First-principles data

Ag6Cu3Al2In (C2/m)
functional: BLYP
remark: doubtful: it includes the strain energy of another functional's geometry
E_mix (ref. Ag2CuAl and Ag2CuIn, both P4/mmm): 8.369 meV per atom